Computed values

formula, symmetry, case, method, remark, result
NbSSe, -, "sheet, +4.5% uniaxial strain in its plane, at right angles to a shortest lattice vector", CHGNet 0.3.0 (machine-learned potential), -, "strain energy 7.404 meV atom⁻¹; σ_2D (uniaxial, tensile positive) 1.808 N/m"
Ga3Ti2Hf3, "P6_3/mcm, no. 193", "(0001) biaxial strain, ε_∥ = +2.4%, ε_⊥ = 0", DFT (LDA), -, strain energy 20.37 meV atom⁻¹; avg. in-plane stress (+ = tension) 7.736 GPa
Sn2Ni3Sb2, "C2/m, no. 12", +2% biaxial strain parallel to (100), PET-OMAD-S (machine-learned potential), -, strain energy 6.502 meV atom⁻¹; avg. in-plane stress (+ = tension) 2.851 GPa
ordered BaZr0.5Ti0.5O3, "P4/mmm, no. 123", uniaxial [110] strain of -0.75%, MACE-MPA-0 (machine-learned potential), -, "strain energy 0.587 meV atom⁻¹; σ (uniaxial, tension positive) -1.760 GPa"
Sn2InCuP4, "I-4, no. 82", uniaxial [001] strain of -1.2%, PET-MAD-S 1.6 (machine-learned potential), -, "strain energy 0.542 meV atom⁻¹; σ (uniaxial, tension positive) -0.623 GPa"
ordered GeSe0.5Te0.5, "P3m1, no. 156", uniaxial [11-20] strain of -0.75%, DFT (PBEsol), -, "strain energy 0.345 meV atom⁻¹; σ (uniaxial, tension positive) -0.571 GPa"
ordered In0.625Ga0.375N, "P-4, no. 81", "(001) biaxial strain, ε_∥ = +1%, ε_⊥ = 0", GFN1-xTB (tight binding), -, strain energy 1.768 meV atom⁻¹; avg. in-plane stress (+ = tension) 1.796 GPa
Ir2Sr, "Fd-3m, no. 227", uniaxial [111] strain of -3.6%, DFT (PBE), -, "strain energy 13.42 meV atom⁻¹; σ (uniaxial, tension positive) -6.118 GPa"
MgO, "Fm-3m, no. 225", "(111) biaxial strain, ε_∥ = +3%, ε_⊥ = 0", DFT (PBE), -, strain energy 20.23 meV atom⁻¹; avg. in-plane stress (+ = tension) 10.28 GPa
ordered Sn0.5Ge0.5, "I-4m2, no. 119", "uniaxially strained by +2% along [110], zero transverse strain", PET-MAD-S 1.6 (machine-learned potential), -, "strain energy 3.204 meV atom⁻¹; σ (uniaxial, tension positive) 2.142 GPa"
GaAl2In3Cu6O12, "P-31m, no. 162", +2% biaxial strain parallel to (0001), PET-OMat-S (machine-learned potential), -, strain energy 6.201 meV atom⁻¹; avg. in-plane stress (+ = tension) 3.901 GPa
ordered InP0.5As0.5, "P-4m2, no. 115", uniaxial [001] strain of +3%, DFT (r2SCAN), -, "strain energy 4.269 meV atom⁻¹; σ (uniaxial, tension positive) 1.801 GPa"
SnF2Br2, Cmmm, +1.2% biaxial strain in the (010) plane, rVV10, -, strain energy 2.705 meV atom⁻¹; avg. in-plane stress (+ = tension) 1.239 GPa
cubic ZrBaO3, -, "uniaxially strained by +2.4% along [111], zero transverse strain", vdW-DF2, -, "strain energy 6.955 meV atom⁻¹; σ (uniaxial, tension positive) 5.683 GPa"
InSc6YN8, "Pmm2, no. 25", +1.5% biaxial strain parallel to (001), DFT (PBE), -, strain energy 6.740 meV atom⁻¹; avg. in-plane stress (+ = tension) 6.006 GPa
ordered Hf0.5Zr0.5O2, "Pc, no. 7", +1.6% biaxial strain parallel to (001), PET-OMAD-S (machine-learned potential), -, strain energy 7.320 meV atom⁻¹; avg. in-plane stress (+ = tension) 6.735 GPa
Zn2SnSiO6, R3, +2.4% biaxial strain in the (0001) plane, rigid-ion Morse (force field), -, strain energy 14.79 meV atom⁻¹; avg. in-plane stress (+ = tension) 9.323 GPa
CoMnTl2Br6, "P-3m1, no. 164", +0.75% biaxial strain parallel to (0001), PET-OMat-S (machine-learned potential), -, strain energy 0.320 meV atom⁻¹; avg. in-plane stress (+ = tension) 0.216 GPa
PdTe2, -, "isolated sheet, in-plane strain: -2%, biaxial", MACE-MPA-0 (machine-learned potential), -, strain energy 6.187 meV atom⁻¹; mean in-plane 2D stress (positive = tensile) -0.784 N/m
HfSe2, -, "isolated sheet, in-plane uniaxial ε = +1.6%, ⊥ shortest lattice translation", DFT (PBE), -, "strain energy 2.271 meV atom⁻¹; σ_2D (uniaxial, tensile positive) 1.097 N/m"
ordered Mg0.5Zn0.5O, "P3m1, no. 156", uniaxial [1-100] strain of -1.5%, PET-OMAD-S (machine-learned potential), -, "strain energy 0.949 meV atom⁻¹; σ (uniaxial, tension positive) -1.681 GPa"
Ga3AsSb2, "I-4m2, no. 119", "(001) biaxial strain, ε_∥ = +3%, ε_⊥ = 0", DFT (PBEsol), doubtful, strain energy 16.97 meV atom⁻¹
ordered InP0.875As0.125, "Fmm2, no. 42", +1% biaxial strain parallel to (001), PET-OMAD-S (machine-learned potential), -, strain energy 1.390 meV atom⁻¹; avg. in-plane stress (+ = tension) 0.841 GPa
GeScSb3S7, "P3m1, no. 156", uniaxial [0001] strain of -2%, hybrid DFT (HSE06), doubtful: it includes the strain energy of another functional's geometry, strain energy 3.673 meV atom⁻¹
CdTeMoO6, "P-42_1m, no. 113", +2% biaxial strain parallel to (001), PET-MAD-S 1.6+D3(BJ) (machine-learned potential), -, strain energy 6.130 meV atom⁻¹; avg. in-plane stress (+ = tension) 3.442 GPa
Pb2SSe, -, "sheet, -1% uniaxial strain in its plane, at right angles to a shortest lattice vector", DFT (LDA), doubtful: it includes the strain energy of another functional's geometry, strain energy -3.077 meV atom⁻¹
Cu5In3O4, "Cm, no. 8", -1% biaxial strain parallel to (010), SevenNet-0 (machine-learned potential), -, strain energy 0.466 meV atom⁻¹; avg. in-plane stress (+ = tension) -0.447 GPa
Zn2CdO3, "P6_3mc, no. 186", uniaxial [0001] strain of +2.4%, optB88-vdW, -, "strain energy 3.524 meV atom⁻¹; σ (uniaxial, tension positive) 3.709 GPa"
delta′-Ti2N, I41/amd, +1.6% biaxial strain in the (001) plane, PET-MAD-S 1.6 (machine-learned potential), -, strain energy 7.676 meV atom⁻¹; avg. in-plane stress (+ = tension) 5.921 GPa
wurtzite ZnTe, -, "(0001) biaxial strain, ε_∥ = +1%, ε_⊥ = 0", DFT (PBE), -, strain energy 1.701 meV atom⁻¹; avg. in-plane stress (+ = tension) 1.014 GPa
SnCdCu2O4, "P-3m1, no. 164", +0.8% biaxial strain parallel to (11-20), MACE-MPA-0 (machine-learned potential), -, strain energy 1.123 meV atom⁻¹; avg. in-plane stress (+ = tension) 1.489 GPa
h-BN, "P6_3/mmc, no. 194", uniaxial [0001] strain of +2%, rev-vdW-DF2, -, "strain energy 0.207 meV atom⁻¹; σ (uniaxial, tension positive) 0.637 GPa"